Simulation summary

formula, space group, case, method, remark, defect formation energy [eV]
tetragonal La2CuZn4Al3, P-4m2, "neutral La-on-Zn antisite defect (La_Zn) (site 3 of 3), 30-atom cell, from the pure elements", DFT (r2SCAN), -, 1.5
tetragonal Cd2HgZnS4, I-4, "neutral Hg vacancy defect (v_Hg), 32-atom cell, from the pure elements", PET-OMat-S (machine-learned potential), -, 2.7
tetragonal Y2ZrP3, I4/mmm, "neutral Zr self-interstitial (Zr_i), 30-atom cell, from the pure elements", DFT (LDA), doubtful: it includes the strain energy of another functional's geometry, 2.2
In2GaSe3, C2/m, "neutral In vacancy (next to 1 In and 3 Se), 36-atom cell, from the pure elements", r²SCAN+D3(BJ), -, 3.3
tetragonal Nb2MoRu, P4/mmm, "neutral Mo-on-Ru antisite defect (Mo_Ru), 32-atom cell, from the pure elements", hybrid DFT (HSE06), doubtful: it includes the strain energy of another functional's geometry, 0.6
triclinic SnGe7SeTe7, P1, "neutral Ge vacancy defect (v_Ge) (site 4 of 7), 32-atom cell, from the pure elements", rMS-RPBEl, doubtful: it includes the strain energy of another functional's geometry, 0.1
tetragonal Ca2Cu3AlGe4, P-4m2, "neutral Ge-on-Cu antisite defect (Ge_Cu) (8-fold site), 30-atom cell, from the pure elements", PET-OMat-S (machine-learned potential), -, 0.9
tetragonal CaLaCo4P4, P4/mmm, "neutral B interstitial (B_i), 40-atom cell, from the pure elements", MACE-MPA-0 (machine-learned potential), -, 1.1
tetragonal CoPt2Al, P4/mmm, "neutral Co vacancy defect (v_Co), 32-atom cell, from the pure elements", PET-OMat-S (machine-learned potential), -, 0.3
ScFe5Ga7, Imm2, "neutral H interstitial, 26-atom cell, from the pure elements", hybrid DFT (HSE06), doubtful: it includes the strain energy of another functional's geometry, 0.4
monoclinic Hf5S5Se3Te2, Cm, "neutral Se-on-Te antisite defect (Se_Te) (site 1 of 2), 30-atom cell, from the pure elements", HSE06+D3(BJ), doubtful: it includes the strain energy of another functional's geometry, -0.8
triclinic Zr5N2, P-1, "neutral O interstitial (O_i), 28-atom cell, N-rich", r²SCAN+D3(BJ)-ATM, -, -5.7